ScIn3Se4Te2 in Cm was studied in HSEsol+SOC, where its computed smallest direct gap equals 0.205 eV.